{"compound": "In₃BiSe (indium bismuth selenide)", "space_group": "#11", "method": "DFT (PBEsol)", "a-axis lattice constant [angstrom]": 6.788, "lattice parameter b [angstrom]": 4.427, "c [angstrom]": 10.09, "crystal density [g/cm³]": 7.243, "average distance from each atom to its closest neighbor [angstrom]": 2.856, "angle between the a and c axes of the conventional cell [°]": 107.0}
{"compound": "MgHf₄N₅ (magnesium hafnium nitride)", "space_group": "#87", "system": "neutral hafnium vacancy, supercell of 30 atoms", "method": "HSE06 hybrid DFT", "density of electronic states g(E) within roughly 0.4 eV on either side of the Fermi level [states/eV per atom]": 0.138}